Crystal, Symmetry, System, Functional, Result
Mo₄Ru₆CoNi, #8, -, r2SCAN, shortest distance from Ru to its first shell of neighbours 2.535 Å; longest distance from Ru to its first shell of neighbours 2.742 Å
In₃AlGa₂P₃Sb₃, #159, -, r2SCAN, mean electron mass 0.08 electron masses
VHfS4, I-4, spins alternating (110) planes, HSE12s, net moment 0.00 μB per atom
MgZnGa, #194, -, r2SCAN, energy of formation -0.11 eV per atom
InGa₆As₆Sb, #160, at 2 GPa, r2SCAN, change in volume -2.834 %
Ag₂AuIn₄, #12, -, r2SCAN, lowest optical phonon at the zone centre (negative if imaginary) 44.17 cm⁻¹
FeAlGe, #129, -, HSE06, density of states within about 0.2 eV of the Fermi level 0.303 states/eV per atom; shear modulus (Hill average) 91.91 GPa; Young's modulus (Hill average) 228.9 GPa; elastic constant C11 294.8 GPa; elastic constant C12 56.07 GPa; elastic constant C13 82.31 GPa
TiAu₄, #87, +1% biaxial strain in the (001) plane, optPBE-vdW, "energy relative to the unstrained cell 0.685 meV/atom; mean in-plane stress, positive in tension 0.679 GPa"